Crystal, Space group, Method, Result
MgCd2TeO6, P2_1/c, HSE06, calculated lowest direct bandgap 3.35 eV; bandgap calculated with spin–orbit coupling (SOC) 3.35 eV; calculated lowest direct bandgap including spin-orbit interaction 3.35 eV
C14H10CuN2O8, P-1, r2SCAN+rVV10, electron DOS effective mass 9.1 mₑ; NC (300 K) 6.9e+20 cm^-3; energy separation to the next conduction band of the same spin 0.39 eV; energy separation to the opposite-spin conduction band minimum 0.00 eV; hole DOS effective mass 21 mₑ; NV (300 K) 2.4e+21 cm^-3